{"compound": "Cu", "space_group": "Fm-3m, No. 225", "system": "Ti-S complex formed by replacing two Cu atoms with one Ti and one S, 108-site supercell, 2.40 Å apart, on lattice sites 2.53 Å apart, sharing 4 host neighbours", "method": "PBEsol on rescaled r2SCAN geometries", "remark": "the same calculation in r2SCAN missed its lab check on indium's pairs in Cu and Ag", "binding energy (positive for attraction) [eV]": 0.335}